First-principles data

Within r2SCAN with HSE06 band edges, Li on Ca's site in CaMgSi (Pnma) (in the growth that favours it most) is found to have a formation energy at the VBM for charge state 0 of 0.40 eV and a formation energy at the VBM for charge state -1 of 0.40 eV.

Si_{Mg} in wurtz-stannite Cu2MgSiS4 was studied in r2SCAN with HSE06 band edges (remark: further charges may be stable), where its trap level Et − Ev (+2/+1) equals 0.94 eV, its trap depth Ec − Et (+2/+1) equals 2.12 eV, its trap level Et − Ev (+1/0) equals 1.07 eV, its trap depth Ec − Et (+1/0) equals 1.99 eV, its trap level Et − Ev (0/-2) equals 2.55 eV and its trap depth Ec − Et (0/-2) equals 0.52 eV.